the intermediate in the aqueous cleavage of the Si-Br bond of Si(SiH3)3-Br (a cluster model of silicon after a halogen's etch) by HO2⁻ (keeping its O-O bond), 3 further explicit waters, etchant at 1 mol/L, associative path; at this point: adduct; ωB97M-V/SMD//B3LYP-D4; Si-Br Wiberg bond order (bond to the leaving group): 0.22; IAO net charge q(Si) of the central atom: 0.38 e; new-bond Si–O Wiberg index: 0.54